Computed values

Task: estimate the DFT-HSE06 result for D022 TaPd3 (I4/mmm).
Answer: density of states within about 0.2 eV of the Fermi energy 0.269 states/eV per atom, ⟨v_F⟩ 6.895 10⁵ m/s, Voigt–Reuss–Hill shear modulus 95.40 GPa, Hill Young's modulus E_H 251.6 GPa, elastic constant C11 310.3 GPa and elastic constant C12 210.4 GPa

Q: What does DFT-PBEsol give for BFeY (P4/nmm) (+3% equibiaxial strain in (001))?
A: The density of states within about 0.2 eV of the Fermi energy is 1.068 states/eV per atom, the largest local spin magnetic moment μ_spin is 0.000 Bohr magnetons, the E(ε) − E(0) is 10.20 meV/atom, the average in-plane stress (tensile positive) is 3.398 GPa and the spin polarisation of the electronic states near the Fermi level is -8.42 %.

Task: estimate the OFR2 result for La3Mg3PdPt2 (P-62m).
Answer: density of states within about 0.2 eV of the Fermi energy 0.763 states/eV per atom

Q: What does rev-vdW-DF2 give for HfS2Se4Ta2 (P3m1) (+4.5% biaxial strain in (0001), no Poisson relaxation)?
A: The density of states within about 0.2 eV of the Fermi energy is 0.706 states/eV per atom, the E(ε) − E(0) is 52.55 meV/atom and the average in-plane stress (tensile positive) is 7.683 GPa.

Q: What does WC give for TaV8 (I4/mmm)?
A: The density of states within about 0.2 eV of the Fermi energy is 1.620 states/eV per atom.

Q: What does HSEsol give for Nb5Ni2 (I4/mmm)?
A: The density of states within about 0.2 eV of the Fermi energy is 0.774 states/eV per atom.

Task: estimate the DFT-r2SCAN result for CoFeNi8 (Cmmm).
Answer: density of states within about 0.2 eV of the Fermi energy 0.957 states/eV per atom, spin polarisation of the electronic states near the Fermi level -71.70 % and largest local spin magnetic moment μ_spin 3.047 Bohr magnetons

Task: estimate the HSEsol+SOC result for CTa2Zn (R-3m).
Answer: density of states within about 0.2 eV of the Fermi energy 0.129 states/eV per atom

Q: What does DFT-PBEsol give for Ge2Nb3SiV3 (P-62m) (P = 10 GPa)?
A: The density of states within about 0.2 eV of the Fermi energy is 1.060 states/eV per atom, the spin polarisation of the electronic states near the Fermi level is -16.19 % and the largest local spin magnetic moment μ_spin is 0.407 Bohr magnetons.

Task: estimate the DFT-HSE06 result for BaNi3 (R-3m).
Answer: density of states within about 0.2 eV of the Fermi energy 0.389 states/eV per atom and ⟨v_F⟩ 7.308 10⁵ m/s

Task: estimate the DFT-HSE06 result for anti-CdI2-type Ti2O (P-3m1) (-3% uniaxial strain along [1-100]).
Answer: density of states within about 0.2 eV of the Fermi energy 0.233 states/eV per atom and ⟨v_F⟩ 5.777 10⁵ m/s

Q: What does DFT (LDA) give for Fe3PtO (Pm-3m) (spins parallel)?
A: The density of states within about 0.2 eV of the Fermi energy is 0.856 states/eV per atom, the spin polarisation of the electronic states near the Fermi level is -78.09 % and the largest local spin magnetic moment μ_spin is 2.255 Bohr magnetons.

Task: estimate the DFT-PBEsol result for Pd5S (C2/m).
Answer: density of states within about 0.2 eV of the Fermi energy 0.820 states/eV per atom, Voigt–Reuss–Hill shear modulus 46.01 GPa, Hill Young's modulus E_H 127.2 GPa, Poisson's ratio (Voigt–Reuss–Hill average) 0.382, longitudinal sound velocity v_l (polycrystalline) 4.721 km/s and v_t (polycrystal) 2.062 km/s

Task: estimate the vdW-DF-cx result for PtS2Se2Ta (Pm).
Answer: density of states within about 0.2 eV of the Fermi energy 0.526 states/eV per atom

Task: estimate the DFT-r2SCAN result for Ni2PtSi (Pmc21) (on the lattice of Ni2GeSi) (remark: doubtful: the average over energy may be far from the value at the Fermi level itself, and can even change the other way).
Answer: density of states within about 0.2 eV of the Fermi energy 0.376 states/eV per atom

Q: What does DFT-r2SCAN give for Al2AsIn3N4 (Imm2)?
A: The density of states within about 0.2 eV of the Fermi energy is 0.081 states/eV per atom.